Cu6SnWS8 [P-4m2] by r2SCAN meta-GGA → calculated fundamental gap including spin–orbit effects 0.05 eV
Sc3FePd12 [P4/mmm] by r2SCAN meta-GGA → Sc 3d projected DOS at the Fermi level (states/eV per Sc atom) 0.35, Fe 3d projected DOS at the Fermi level (states/eV per Fe atom) 0.41, Pd 4d projected DOS at the Fermi level (states/eV per Pd atom) 0.45
TbPtGe2 [Immm] by r2SCAN meta-GGA → formation enthalpy -0.95 eV per atom
C<sub>14</sub>H<sub>14</sub>Cl<sub>2</sub>Sn [C2/c] by r²SCAN+rVV10 → effective electron mass at 14° to the ab-plane normal 2.0 m0, electron effective mass m<sub>e</sub>* along the b direction 3.4 m0, m<sub>e</sub>* at 14° from a 6.1 m0
Ca<sub>2</sub>RhRuO<sub>6</sub> [P2<sub>1</sub>/c] by r²SCAN + SOC → m<sub>orb</sub>(Rh) for M ∥ [1 0 0.61] 0.027 μB, m<sub>orb</sub>(Ru) for M ∥ [1 0 0.61] -0.002 μB, m<sub>orb</sub>(Rh) for M ∥ [1 0 −0.46] 0.025 μB, m<sub>orb</sub>(Ru) for M ∥ [1 0 −0.46] -0.002 μB
Ba6PtRu2O12Cl2 [P-3m1] by r2SCAN meta-GGA → average Bader volume of Ba 24.6 Å^3, average Bader volume of Pt 12.2 Å^3, average Bader volume of Ru 10.0 Å^3, average Bader volume of O 13.8 Å^3, average Bader volume of Cl 37.6 Å^3
NbVSn [I4mm] by r2SCAN meta-GGA → number of electrons in occupied 5p states per Sn atom 2.8, centroid of the occupied Sn 5p PDOS (E<sub>F</sub> = 0) -3.53 eV
CsAgAcBr5 [C2/c] by r²SCAN+rVV10 → minimum Ag–Br interatomic distance 2.69 Å, minimum Ac–Br interatomic distance 3.01 Å, minimum Cs–Br interatomic distance 3.52 Å
Zr<sub>3</sub>NiCuAuAl<sub>3</sub> [P-6] by r2SCAN meta-GGA → Drude plasma energy ħΩ_p 2.34 eV, RMS Fermi velocity 3.12 ×10⁵ m/s, λ × ρ<sub>0</sub> 29.3 ×10⁻¹⁶ Ω m², minimum unscreened plasma frequency 1.61 eV, ω<sub>p</sub>,max 3.34 eV, ρ<sub>0λ</sub> along the best axis 14.5 ×10⁻¹⁶ Ω m²
Ag<sub>3</sub>Zn<sub>12</sub>Ga [P4/mmm] by r2SCAN meta-GGA → calculated density 8.19 g/cc
BaTiRuP<sub>2</sub> [I-4m2] by r2SCAN meta-GGA → interband ε<sub>2</sub> at 0.5 eV 10, interband ε<sub>2</sub> at 0.75 eV 11, interband ε<sub>2</sub> at 1 eV 17, interband ε<sub>2</sub> at 1.25 eV 17, interband ε<sub>2</sub> at 1.5 eV 15, interband ε<sub>2</sub> at 2 eV 14
YAuZnGa<sub>2</sub> [I-4m2] by r2SCAN meta-GGA → Drude plasma energy ħΩ_p 5.99 eV, RMS Fermi velocity 8.92 ×10⁵ m/s, λ × ρ<sub>0</sub> 12.8 ×10⁻¹⁶ Ω m², minimum unscreened plasma frequency 5.52 eV, ω<sub>p</sub>,max 6.84 eV, ρ<sub>0λ</sub> along the best axis 9.69 ×10⁻¹⁶ Ω m²